A Si atom (bonded to 4 O at 1.61 to 1.62 Å; 2.6 Å from the defect's centre; 2.7 Å into the amorphous SiO2 from the Si/SiO2 interface at the channel's lower face) at an O vacancy (charge 0; 2.5 Å into the amorphous SiO2 from the Si/SiO2 interface at the channel's lower face) in a stack of HfO₂/SiO₂ bilayer on (001) silicon was studied in PBEsol ΔSCF on HSE06 geometries (remark: atoms' shifts narrowly missed their lab check; one small model of the interface; atoms move off their sites; the frozen core made Si's shifts 12% too large in test molecules), where its change in the same atom's Si 2p binding energy on introducing the defect equals -0.36 eV, its initial-state Si 2p binding energy shift relative to the same atom in the defect-free structure equals -0.43 eV and its final-state term of ΔEB(Si 2p) relative to the same atom in the defect-free model equals 0.07 eV. A Si atom (bonded to 4 C at 1.79 to 1.96 Å; 1.8 Å from the defect's centre; 1.4 Å into the 4H-SiC from the interface at the C face (000-1) of 4H-SiC) at a C dangling bond (backed by three Si) (charge -1; 0.9 Å into the 4H-SiC from the interface at the C face (000-1) of 4H-SiC) in a stack of SiO₂/4H-SiC structure (polar faces) after nitridation was studied in PBEsol ΔSCF on HSE06 geometries (remark: atoms' shifts narrowly missed their lab check; one small model of the interface; the frozen core made Si's shifts 12% too large in test molecules), where its change in the same atom's Si 2p binding energy on introducing the defect equals -0.87 eV, its initial-state Si 2p binding energy shift relative to the same atom in the defect-free structure equals -0.84 eV and its final-state term of ΔEB(Si 2p) relative to the same atom in the defect-free model equals -0.03 eV. Within PBEsol ΔSCF on HSE06 geometries, a Si atom (bonded to 3 N at 1.76 to 1.83 Å and 1 Si at 2.58 Å; 1.3 Å from the defect's centre; 3.3 Å into the amorphous Si3N4 from the interface at the N face (000-1) of Al0.25Ga0.75N) at an N vacancy (charge +1; 4.0 Å into the amorphous Si3N4 from the interface at the N face (000-1) of Al0.25Ga0.75N) in a stack of polar-oriented Al₀.₂₅Ga₀.₇₅N with Si₃N₄ overlayers (remark: atoms' shifts narrowly missed their lab check; one small model of the interface; the frozen core made Si's shifts 12% too large in test molecules) is found to have a change in the same atom's Si 2p binding energy on introducing the defect of 0.53 eV, an initial-state Si 2p binding energy shift relative to the same atom in the defect-free structure of 1.02 eV and a final-state term of ΔEB(Si 2p) relative to the same atom in the defect-free model of -0.49 eV. Within r2SCAN ΔSCF on HSE06 geometries, a Si atom (bonded to 3 O at 1.62 to 1.63 Å and 1 Si at 2.35 Å; 2.1 Å from the defect's centre; 0.8 Å into the amorphous SiO2 from the SiO2/Hf0.5Zr0.5O2 interface nearest the channel's lower face) at an O vacancy (charge 0; 0.8 Å into the amorphous SiO2 from the SiO2/Hf0.5Zr0.5O2 interface nearest the channel's lower face) in a stack of Hf₀.₅Zr₀.₅O₂/SiO₂ bilayer on (001) silicon (remark: atoms' shifts narrowly missed their lab check; one small model of the interface; atoms move off their sites; the frozen core made Si's shifts 12% too large in test molecules) is found to have a change in the same atom's Si 2p binding energy on introducing the defect of -1.42 eV.